Calculated properties

GGA-PBEsol predicts that calcite-type InBO3 (uniaxial strain ∥ [1-100]: -1%) has a CBM effective mass of 0.44 m_0. HLE17 gives PbBeZn2S4 (P3m1) a CBM effective mass of 1.27 m_0. HSE06+D3(BJ) gives C8H4Cl2N2 (C2/c) a CBM effective mass of 3.36 m_0. r2SCAN meta-GGA gives NaInSe2 (I-42d) a CBM effective mass of 0.24 m_0. SOGGA gives C4H5N3O2 (P1) (uniaxial strain ∥ [010]: -2%) (remark: doubtful) a CBM effective mass of 2.77 m_0. GLLB-SC gives C4H10 (P21/c) a CBM effective mass of 2.14 m_0. DFT-LDA gives post-perovskite MgGeO3 (+1% (001) biaxial strain, out-of-plane dimension fixed) a CBM effective mass of 0.28 m_0. DFT-LDA predicts that NaGaS2 (I-42d) (at the lattice parameters of AgGaS2) has a CBM effective mass of 0.30 m_0. r2SCAN meta-GGA predicts that Sr2AsI (R-3m) has a CBM effective mass of 0.43 m_0. HSEsol predicts that InGaTe2 (P3m1) has a CBM effective mass of 0.11 m_0. GGA-PBEsol predicts that Cd4SSeTe2 (I-42m) has a CBM effective mass of 0.05 m_0. WC predicts that MgCd2Te3 (P3m1) has a CBM effective mass of 0.09 m_0. rVV10+U gives ZnHgSSe (P3m1) (-4.5% (10-10) biaxial strain, out-of-plane dimension fixed) a CBM effective mass of 0.06 m_0. HSE06+D3 predicts that C9H7N3OTe (P-1) (remark: doubtful) has a CBM effective mass of 3.67 m_0. r2SCAN+D3(BJ) predicts that InAlPAs (P3m1) (remark: doubtful) has a CBM effective mass of 0.36 m_0. GGA-PBEsol predicts that Pb2Mg2SSe3 (P4mm) ((110)-plane biaxial strain: +3%) has a CBM effective mass of 0.53 m_0.